Simulation summary

At the r²SCAN level, Al₆ScY₂ [#191] shows a field gradient Vzz (Al) of 1.99 ×10²¹ V/m², a field gradient's asymmetry (Al) of 0.46, a quadrupole coupling size (Al) of 7.06 MHz and a highest NQR line (Al) of 2.04 MHz.

At the r²SCAN level, Sn₂CuNi₄Y [#166] shows a field gradient Vzz (Sn) of 9.82 ×10²¹ V/m² and a field gradient's asymmetry (Sn) of 0.00.

According to r²SCAN+rVV10, Ba₆AsP₂S [#14] has a field gradient Vzz (As) of 5.52 ×10²¹ V/m², a field gradient's asymmetry (As) of 0.62, a quadrupole coupling size (As) of 41.5 MHz, a highest NQR line (As) of 22.0 MHz, a field gradient Vzz (P) of 1.93 ×10²¹ V/m² and a field gradient's asymmetry (P) of 0.88.

According to r²SCAN, HfSe₃O₉ [#9] has a field gradient Vzz (Hf) of -6.73 ×10²¹ V/m², a field gradient's asymmetry (Hf) of 0.88, a quadrupole coupling size (Hf) of 548 MHz and a highest NQR line (Hf) of 108 MHz.

According to r²SCAN, Sn₂RhBa [#63] has a field gradient Vzz (Ba) of -9.85 ×10²¹ V/m², a field gradient's asymmetry (Ba) of 0.83, a quadrupole coupling size (Ba) of 56.2 MHz, a highest NQR line (Ba) of 31.2 MHz, a field gradient Vzz (Rh) of -3.24 ×10²¹ V/m² and a field gradient's asymmetry (Rh) of 0.56.

According to r²SCAN, Al₃Pd₂Ni [#123] has a field gradient Vzz (Ni) of -0.31 ×10²¹ V/m², a field gradient's asymmetry (Ni) of 0.00, a quadrupole coupling size (Ni) of 1.20 MHz, a highest NQR line (Ni) of 0.598 MHz, a field gradient Vzz (Pd) of 1.20 ×10²¹ V/m² and a field gradient's asymmetry (Pd) of 0.00.

According to r²SCAN+rVV10, SrNa₆Br₈ [#225] has a field gradient Vzz (Na) of -0.076 ×10²¹ V/m², a field gradient's asymmetry (Na) of 0.86, a quadrupole coupling size (Na) of 0.191 MHz, a highest NQR line (Na) of 0.106 MHz and a field gradient Vzz (Sr) of 0.00 ×10²¹ V/m².

At the r²SCAN+rVV10 level, Ag3Bi2GeTe6 [C2/m] shows a field gradient Vzz (Bi) of -3.92 ×10²¹ V/m², a field gradient's asymmetry (Bi) of 0.36, a quadrupole coupling size (Bi) of 40.0 MHz, a highest NQR line (Bi) of 6.60 MHz, a field gradient Vzz (Ge) of 0.79 ×10²¹ V/m² and a field gradient's asymmetry (Ge) of 0.08.

At the r²SCAN+rVV10 level, Ca₅GeSb₂ [#62] shows a field gradient Vzz (Ge) of 8.54 ×10²¹ V/m², a field gradient's asymmetry (Ge) of 0.77, a quadrupole coupling size (Ge) of 40.5 MHz, a highest NQR line (Ge) of 6.41 MHz, a field gradient Vzz (Sb) of 4.77 ×10²¹ V/m² and a field gradient's asymmetry (Sb) of 0.68.

According to r²SCAN, Al₁₁PdY [#12] has a field gradient Vzz (Y) of 1.82 ×10²¹ V/m² and a field gradient's asymmetry (Y) of 0.93.

According to r²SCAN+U, Rb2SrPuO4 [P2/m] has a field gradient Vzz (Sr) of 10.5 ×10²¹ V/m², a field gradient's asymmetry (Sr) of 0.61, a quadrupole coupling size (Sr) of 77.6 MHz and a highest NQR line (Sr) of 12.5 MHz.

According to r²SCAN, LaTc3O12 [R3c] has a field gradient Vzz (La) of -7.96 ×10²¹ V/m², a field gradient's asymmetry (La) of 0.00, a quadrupole coupling size (La) of 39.7 MHz, a highest NQR line (La) of 8.50 MHz, a field gradient Vzz (Tc) of 7.58 ×10²¹ V/m² and a field gradient's asymmetry (Tc) of 0.40.

At the r²SCAN+U level, GaFeMgO₄ [#74] shows a field gradient Vzz (Ga) of -1.55 ×10²¹ V/m², a field gradient's asymmetry (Ga) of 0.50, a quadrupole coupling size (Ga) of 6.42 MHz and a highest NQR line (Ga) of 3.34 MHz.

According to r²SCAN, Co₃Mn₄ [#148] has a field gradient Vzz (Co) of 2.38 ×10²¹ V/m², a field gradient's asymmetry (Co) of 0.52, a quadrupole coupling size (Co) of 24.2 MHz and a highest NQR line (Co) of 5.03 MHz.

According to r²SCAN, Co₂Y₃La [#12] has a field gradient Vzz (La) of 12.8 ×10²¹ V/m², a field gradient's asymmetry (La) of 0.79, a quadrupole coupling size (La) of 64.0 MHz and a highest NQR line (La) of 12.8 MHz.

At the r²SCAN+rVV10 level, CdCaSrBr₆ [#163] shows a field gradient Vzz (Sr) of 0.20 ×10²¹ V/m², a field gradient's asymmetry (Sr) of 0.00, a quadrupole coupling size (Sr) of 1.51 MHz, a highest NQR line (Sr) of 0.251 MHz, a field gradient Vzz (Ca) of 0.27 ×10²¹ V/m² and a field gradient's asymmetry (Ca) of 0.00.

According to r²SCAN, HgBeZr [#63] has a field gradient Vzz (Zr) of 2.54 ×10²¹ V/m², a field gradient's asymmetry (Zr) of 0.13, a quadrupole coupling size (Zr) of 10.8 MHz, a highest NQR line (Zr) of 3.23 MHz, a field gradient Vzz (Be) of 0.27 ×10²¹ V/m² and a field gradient's asymmetry (Be) of 0.20.

According to r²SCAN+U, MoCaLi₂F₈ [#82] has a field gradient Vzz (Ca) of -1.76 ×10²¹ V/m², a field gradient's asymmetry (Ca) of 0.00, a quadrupole coupling size (Ca) of 1.73 MHz, a highest NQR line (Ca) of 0.372 MHz, a field gradient Vzz (Mo) of -1.56 ×10²¹ V/m² and a field gradient's asymmetry (Mo) of 0.00.

At the r²SCAN level, SnRh₆Nb₅ [#65] shows a field gradient Vzz (Sn) of 6.67 ×10²¹ V/m² and a field gradient's asymmetry (Sn) of 0.23.

At the r²SCAN+rVV10 level, MgIO₃Cl [#64] shows a field gradient Vzz (Mg) of 0.86 ×10²¹ V/m², a field gradient's asymmetry (Mg) of 0.98, a quadrupole coupling size (Mg) of 4.13 MHz, a highest NQR line (Mg) of 1.10 MHz, a field gradient Vzz (I) of -58.4 ×10²¹ V/m² and a field gradient's asymmetry (I) of 0.18.

At the r²SCAN+U level, VTi₁₅O₂₄ [#1] shows a field gradient Vzz (V) of 1.22 ×10²¹ V/m², a field gradient's asymmetry (V) of 0.36, a quadrupole coupling size (V) of 1.53 MHz and a highest NQR line (V) of 0.324 MHz.

According to r²SCAN+U, Ca3CoAl4O10 [Pca21] has a field gradient Vzz (Co) of -3.05 ×10²¹ V/m², a field gradient's asymmetry (Co) of 0.41, a quadrupole coupling size (Co) of 31.0 MHz and a highest NQR line (Co) of 6.52 MHz.

At the r²SCAN+rVV10 level, HgPbK₂I₄ [#12] shows a field gradient Vzz (K) of 0.50 ×10²¹ V/m², a field gradient's asymmetry (K) of 1, a quadrupole coupling size (K) of 0.724 MHz, a highest NQR line (K) of 0.417 MHz, a field gradient Vzz (Pb) of -13.6 ×10²¹ V/m² and a field gradient's asymmetry (Pb) of 0.29.

According to r²SCAN, Ag₂Rb₃O₄ [#63] has a field gradient Vzz (O) of -10.4 ×10²¹ V/m², a field gradient's asymmetry (O) of 0.79, a quadrupole coupling size (O) of 6.44 MHz and a highest NQR line (O) of 1.76 MHz.